With RPBE on rescaled r2SCAN geometries, we obtain for F trapped at a vacancy of Al in RuAl (Pm-3m) (F next to 2 Al and 2 Ru, one Ru atom moved from its own site to a site of Al, including the vacancy's formation, F taken from F2 gas, removed Al referred to the pure element) (remark: not checked against measurements) a solution energy (without zero-point energy) of 1.90 eV and a solution energy (with zero-point energy from r2SCAN) of 1.91 eV.
With PBEsol on r2SCAN geometries, we obtain for an Ru atom inserted into amorphous Ta2O5 (charge q = -1, E_F − E_VBM = E_g/2, mean of the per-cell minimum-energy sites) (remark: not checked against measurements; a learned potential made the glass; charge or spin leaves the guest in some cells; this method may prefer other sites) a solution energy (against bulk Ru) of 4.28 eV and a solution energy (against a free Ru atom) of -3.48 eV.
Calculations on interstitial Ag in MoSi2 (I4/mmm, No. 139) with RPBE on r2SCAN geometries (remark: not checked against measurements; may not be converged with the cell's size) yield a solution energy (against bulk Ag) of 6.39 eV.
With RPBE on r2SCAN geometries, we obtain for Cu substituting for Nb in Nb2N (P-31m, No. 162) (remark: not checked against measurements) a solution energy (against bulk Cu and bulk Nb) of 2.45 eV.
Calculations on H at a vacancy trap on the Os sublattice of AlOs (Pm-3m, No. 221) (H adjacent to 1 Os and 4 Al, including the cost of creating the Os vacancy, relative to gas-phase H2 and pure osmium) with r2SCAN+rVV10 on rescaled r2SCAN geometries (remark: not checked against measurements) yield a solution energy (without zero-point energy) of 1.36 eV and a solution energy (with zero-point energy from r2SCAN) of 1.42 eV.
With PBEsol on r2SCAN geometries, we obtain for Ag substituting for N in TiN (Fm-3m, No. 225) (chemical potentials bounded by the elemental phases or spontaneous vacancy formation, competing compounds not considered) (remark: not checked against measurements) a solution energy (Ti-rich, Ag from bulk Ag) of 5.83 eV and a solution energy (N-rich, Ag from bulk Ag) of 8.37 eV.
With r2SCAN+rVV10, we obtain for one NH3 molecule in amorphous silicon oxycarbide with 9% C and no H (modelled as Si42C10O64) (at one cell's lowest site, centred 2.19 Å from the nearest atom of the undisturbed glass, closest contact N to Si 1.98 Å) (remark: not checked against measurements; the glass is a bond-switching model; for the intact gas, which may also react with the glass) a solution energy (from the free gas, negative if bound) of -0.88 eV and a zero-point correction to the solution energy of 0.16 eV.
Calculations on an Ir atom inserted into amorphous Ta4N (relaxation started from the biggest holes in the network, averaged over sites) with RPBE on r2SCAN geometries (remark: not checked against measurements; a learned potential made the glass) yield a solution energy (against bulk Ir) of -1.26 eV.
With HSE06 on r2SCAN geometries, we obtain for one Mg interstitial in porous carbon-doped oxide (SiCOH) with a methyl-to-Si ratio of 2/3 (q = 0, ensemble mean over amorphous models, lowest-energy site in each) (remark: not checked against measurements; the glass is a bond-switching model) a solution energy (against a free Mg atom) of -0.41 eV.
Calculations on Zn substituting for N in AlTiN2 (I4_1/amd, No. 141) (ordered alloy) with DFT-r2SCAN (remark: not checked against measurements) yield a solution energy (against bulk Zn and N2) of 9.75 eV.
Calculations on one Xe atom in SiO2 (amorphous, densified) (lowest-energy interstitial site of one cell, centre 2.95 Å from the nearest pristine host atom, shortest contact with the host Xe···O 3.15 Å) with rev-vdW-DF2 on r2SCAN+rVV10 geometries (remark: not checked against measurements; the glass is a bond-switching model) yield a solution energy (from the free gas, negative if bound) of 0.13 eV.
With r2SCAN+rVV10 on rescaled r2SCAN geometries, we obtain for Cl bound to a monovacancy in Ta (Im-3m, No. 229) (Cl coordinated by 5 Ta, vacancy formation energy included, Cl referenced to gas-phase Cl2) (remark: not checked against measurements) a solution energy (without zero-point energy) of 1.34 eV and a solution energy (with zero-point energy from r2SCAN) of 1.37 eV.
Calculations on an added Ir atom in a-SiN:H (H content 20 at.%) (charge q = +2, E_F − E_VBM = E_g/2, mean of the per-cell minimum-energy sites) with DD-PBE0 on r2SCAN geometries (remark: not checked against measurements; the glass is a bond-switching model; charge or spin leaves the guest in some cells; the glass settled further in some cells; this method may prefer other sites) yield a solution energy (against a free Ir atom) of -2.52 eV.
Calculations on Ru substituting for C in Ti2CN (I4_1/amd, No. 141) (ordered alloy) with optB86b-vdW on r2SCAN geometries (remark: not checked against measurements) yield a solution energy (against bulk Ru and diamond) of 6.42 eV.
With rev-vdW-DF2 on r2SCAN+rVV10 geometries, we obtain for one CO2 molecule in amorphous SiO2 with one OH group to six Si (modelled as Si36O75H6) (at one cell's lowest site, centred 2.92 Å from the nearest atom of the undisturbed glass, closest contact O to H 2.23 Å) (remark: not checked against measurements; the glass is a bond-switching model) a solution energy (from the free gas, negative if bound) of -0.51 eV.
Calculations on N at a vacancy trap on the Si sublattice of Pd2Si (P-62m, No. 189) (the lowest of the inequivalent Si sites, N next to 1 Si and 3 Pd, host Si displaced off the lattice sites, including the vacancy's formation, N taken from NH3 with release of H2, removed Si referred to the pure element) with RPBE on rescaled r2SCAN geometries (remark: not checked against measurements; the whole cell distorts, so it may depend much on the cell's size) yield a solution energy (without zero-point energy) of 4.71 eV and a solution energy (with zero-point energy from r2SCAN) of 4.28 eV.
With PBEsol on r2SCAN geometries, we obtain for Au substituting for Ta in TaSi2 (P6_222, No. 180) (chemical potentials bounded by the elemental phases or spontaneous vacancy formation, competing compounds not considered) (remark: not checked against measurements) a solution energy (Ta-rich, Au from bulk Au) of 3.57 eV and a solution energy (Si-rich, Au from bulk Au) of 1.82 eV.
Calculations on one HF molecule in phosphosilicate glass with one P to eight Si (modelled as Si32P4O74) (at one cell's lowest site, centred 2.35 Å from the nearest atom of the undisturbed glass, closest contact H to O 1.47 Å) with r2SCAN on r2SCAN+rVV10 geometries (remark: not checked against measurements; the glass is a bond-switching model) yield a solution energy (from the free gas, negative if bound) of -0.65 eV.
Calculations on C trapped at a vacancy in Ir (Fm-3m) (C next to 5 Ir, including the vacancy's formation, C taken from diamond) with RPBE on rescaled r2SCAN geometries (remark: not checked against measurements) yield a solution energy (without zero-point energy) of 2.93 eV.
With PBEsol on r2SCAN geometries, we obtain for an extra Sn atom in amorphous Ta75Si25 (relaxed from the largest voids, mean over sites) (remark: not checked against measurements; a learned potential made the glass) a solution energy (against bulk Sn) of 1.92 eV.
With DFT-r2SCAN, we obtain for substitutional Al in Mo (Im-3m, No. 229) (remark: not checked against measurements) a solution energy (against bulk Al) of -0.64 eV.
Calculations on an extra Ni atom in hydrogenated amorphous silicon carbonitride (SiCN:H) with 39% H (charge +2, Fermi level at mid-gap, mean over cells' lowest sites) with r2SCAN+rVV10 on r2SCAN geometries (remark: not checked against measurements; the glass is a bond-switching model; the glass settled further in some cells) yield a solution energy (against bulk Ni) of 4.01 eV and a solution energy (against a free Ni atom) of -0.83 eV.
With optB86b-vdW on r2SCAN geometries, we obtain for Si on N's site in WN (Pm-3m) (rich limits set by the pure elements or spontaneous vacancies, ignoring other compounds) (remark: not checked against measurements) a solution energy (W-rich, Si from bulk Si) of 1.72 eV and a solution energy (N-rich, Si from bulk Si) of 2.80 eV.
With DD-PBE0 on r2SCAN geometries, we obtain for ruthenium interstitial in methylated silica glass (SiCOH) with two methyls per three silicon atoms (charge q = -1, E_F − E_VBM = E_g/2, mean of the per-cell minimum-energy sites) (remark: not checked against measurements; the glass is a bond-switching model) a solution energy (against a free Ru atom) of 1.79 eV.
Calculations on an extra Ti atom in amorphous Ti42C17N41 (relaxed from the largest voids, mean over sites) with RPBE on r2SCAN geometries (remark: not checked against measurements; a learned potential made the glass) yield a solution energy (against bulk Ti) of -1.69 eV.
With HSE06 on r2SCAN geometries, we obtain for one excess Mo atom in amorphous Si-rich silicon nitride (SiN) hydrogenated to 13 at.% H (q = 0, ensemble mean over amorphous models, lowest-energy site in each) (remark: not checked against measurements; the glass is a bond-switching model) a solution energy (against a free Mo atom) of -3.31 eV.
Calculations on Co substituting for Ni in AlNi (Pm-3m, No. 221) (chemical potentials bounded by the elemental phases or spontaneous vacancy formation, competing compounds not considered) with optB86b-vdW on r2SCAN geometries (remark: not checked against measurements) yield a solution energy (Ni-rich, Co from bulk Co) of 0.21 eV and a solution energy (Al-rich, Co from bulk Co) of -0.86 eV.
With rev-vdW-DF2 on r2SCAN+rVV10 geometries, we obtain for one Xe atom in hydrogenated amorphous silicon carbide (SiC:H) with 42% H (modelled as Si40C44H60) (at one cell's lowest site, centred 2.51 Å from the nearest atom of the undisturbed glass, closest contact Xe to H 2.63 Å) (remark: not checked against measurements; the glass is a bond-switching model) a solution energy (from the free gas, negative if bound) of 0.13 eV.
Calculations on an extra Mo atom in amorphous Ta50C25N25 (relaxed from the largest voids, mean over sites) with DFT-r2SCAN (remark: not checked against measurements; a learned potential made the glass; the glass settled further at some sites) yield a solution energy (against bulk Mo) of 0.30 eV.
With r2SCAN+rVV10 on r2SCAN geometries, we obtain for an Mo atom inserted into amorphous Zr2Al2O7 (charge q = +2, E_F − E_VBM = E_g/2, mean of the per-cell minimum-energy sites) (remark: not checked against measurements; a learned potential made the glass) a solution energy (against bulk Mo) of 1.28 eV and a solution energy (against a free Mo atom) of -4.71 eV.
With DFT-r2SCAN, we obtain for Ni substituting for Ti in Ti2N (P4_2/mnm, No. 136) (remark: not checked against measurements) a solution energy (against bulk Ni and bulk Ti) of 2.66 eV.
With DD-PBE0 on r2SCAN geometries, we obtain for one Ga atom dissolved in the fluorosilicate dielectric (SiOF) with 7% F (charge q = +3, E_F − E_VBM = E_g/2, mean of the per-cell minimum-energy sites) (remark: not checked against measurements; the glass is a bond-switching model) a solution energy (against a free Ga atom) of 2.95 eV.